DFT results

Q: What does WC give for cubic LiScRhPt (space group F-43m)?
A: The enthalpy of formation is -0.79 eV/atom.

Q: What does MACE-MPA-0 (machine-learned potential) give for Pt2CoNiGe2 (space group P-4m2)?
A: The enthalpy of formation is -0.31 eV/atom.

Q: What does DFT-LDA give for rhombohedral Bi₂Ge₃S₃Te₃ (space group R3m) (remark: doubtful: it includes the strain energy of another functional's geometry)?
A: The enthalpy of formation is -0.15 eV/atom.

Q: What does DFT-LDA give for tetragonal hafnium germanate (HfGeO₄) (space group I-4m2) (remark: doubtful: it includes the strain energy of another functional's geometry)?
A: The enthalpy of formation is -2.90 eV/atom.

Q: What does TM give for MgSc3Au2 (space group P4/mmm) (remark: doubtful: it includes the strain energy of another functional's geometry)?
A: The enthalpy of formation is -0.50 eV/atom.

Q: What does PET-MAD-S 1.6 (machine-learned potential) give for monoclinic Sb₄GaP₃As₂ (space group Cm)?
A: The enthalpy of formation is 0.05 eV/atom.

Task: estimate the OFR2 result for PdTlSe (space group C2/m) (remark: doubtful: it includes the strain energy of another functional's geometry).
Answer: enthalpy of formation -0.35 eV/atom

Task: estimate the r2SCAN meta-GGA result for tetragonal W₆CoMn₂Ni₃ (space group P4mm) (remark: doubtful: it includes the strain energy of another functional's geometry).
Answer: enthalpy of formation 0.20 eV/atom